First-principles data

Crystal  Space group  Case  Functional  Remark  Result
La₂Ir₃CuAl₄  C222, No. 21  neutral Al interstitial, cell size N_atoms = 30  r2SCAN  -  density of states within about 0.4 eV of the Fermi level 0.586 states/eV per atom
MgCo2B2  I4/mmm  -  PBEsol  -  density of states within about 0.4 eV of the Fermi level 0.356 states/eV per atom
Y₃ScO₆  R-3, No. 148  substitutional Al impurity at the Sc site (site 1 of 2), 1/4 substitution  DD-r2SCANH  -  calculated widest gap near the Fermi level 7.309 eV; calculated gap between filled and empty levels 7.309 eV
monoclinic wolframite scandium niobate  -  (010) face, t_film = 11.3 Å  r2SCAN+D3(BJ)-ATM  -  ionization potential 7.37 eV
Cr₂Al₃  P4₁32, No. 213  (001) face, t_film = 11.3 Å  PBEsol  doubtful  density of states within about 0.2 eV of the Fermi level 0.781 states/eV per atom; largest spin moment on one atom 1.868 μB
Mg₂Pb₃S₃Se₂  Cm, No. 8  -  r2SCAN  -  calculated widest gap near the Fermi level 0.862 eV; calculated gap between filled and empty levels 0.862 eV
PtPd₆Au₂  C2/m, No. 12  -  r2SCAN  -  lattice constant a 8.853 Å; lattice constant b 3.954 Å; lattice constant c 8.396 Å; density 14.61 g/cm³; mean distance to the nearest neighbour 2.759 Å; β of the conventional cell 108.3 °
K₄ICl₃  Pm-3m, No. 221  -  AM05  -  formation energy -1.93 eV per atom
Sc6AlN7  R-3m  -  SG4  -  formation energy -1.85 eV per atom
Co2Al3  R-3m  -  MS-B86bl  -  density of states within about 0.2 eV of the Fermi level 0.555 states/eV per atom; spin polarisation near the Fermi level -27.51 %; largest spin moment on one atom 0.896 μB
HfRu2FeC  P2/m  Nb substituting for Hf, 1 in 6  r2SCAN  -  lattice constant a 3.828 Å; lattice constant b 4.049 Å; lattice constant c 4.049 Å; mean distance from the doped site to its 12 nearest neighbours 2.771 Å; change in volume per atom -0.432 %
Ni₂InSn₃  Pn-3m, No. 224  -  HSE06  -  calculated band gap 0.00 eV